AlCo4Ni3 (P4/mmm) was studied in PBEsol, where its density of states N(E) averaged over approximately EF ± 0.4 eV equals 1.168 states/eV per atom, its DOS spin polarization near EF equals -60.07 %, its largest on-site spin moment equals 1.520 Bohr magnetons, its magnetocrystalline anisotropy energy (MAE, easy axis positive) equals 0.105 meV per atom, its K_MCA (> 0 for an easy axis) equals 1.581 MJ/m³ and its orbital contribution to the magnetic moment of the most magnetic element equals 0.080 Bohr magnetons.
A neutral Al-site vacancy (V_Al) in AlHf2Nb (P4/mmm) (32-atom host supercell, chemical potentials taken from the elemental phases) was studied in PBEsol, where its defect formation enthalpy ΔHf equals 2.99 eV.
BiO8SiSrV (P3) was studied in HSE06, where its directionally averaged hole effective mass (harmonic mean) equals 2.485 m_e.
Within HSE06, Al2Pt22Rh3 (Fmm2) (middle dopant pair) (remark: doubtful: it includes the strain energy of another functional's geometry) is found to have a pair interaction energy E_int (negative values indicate attraction) of -0.018 eV.
Within optB88-vdW, the (100) surface of Fe2IrRh6 (C2/m) (12.4 Å slab) is found to have a net spin moment of 0.65 μ_B/atom.
Within MACE-MPA-0 (machine-learned potential), Cd2La4O4PSb3Zn2 (Fmm2) is found to have a formation enthalpy of -1.82 eV atom⁻¹.
Within HSE06, ordered Cs0.5Rb0.5NaCuP (Pm) is found to have a formation enthalpy of -0.37 eV atom⁻¹.
Within PBEsol, Ag3AuLa4 (Pm) is found to have a theoretical E_gap of 0.00 eV.
Within HSE06, the (100) surface of Mo3Ta3W2 (Immm) (6.4 Å slab) (remark: doubtful: it includes the strain energy of another functional's geometry) is found to have a γ_surf of 3.91 J m⁻².
Within HSE06, the (100) surface of CrB-type BV (6.0 Å slab) is found to have an E_vac − EF of 3.91 eV.
Ge substituting for In in YSc2InN4 (Cmmm) (1 in 6) was studied in r²SCAN (remark: doubtful), where its ΔE_sub equals 1.27 eV.
Y5Rh2Ag (Fmmm) was studied in r²SCAN, where its a-axis lattice constant equals 10.82 Å, its lattice constant b equals 10.83 Å and its lattice parameter c equals 13.57 Å.
Within MACE-MPA-0 (machine-learned potential), CoK2Pd2S4 (Fmmm) is found to have a V/N of 24.4 Å³/atom.
Within optB88-vdW, a neutral Sn-site vacancy (V_Sn) (site 5 of 5) in CdO8Sn7 (Amm2) (32-atom supercell) is found to have a theoretical highest occupied to lowest unoccupied eigenvalue gap of 0.000 eV.
Ag2SSe2Si (Cmc21) was studied in r²SCAN, where its V/N equals 23.3 Å³/atom.
ordered SrScAgTe1.5Se1.5 (Amm2) was studied in PBEsol, where its formation enthalpy equals -1.24 eV atom⁻¹.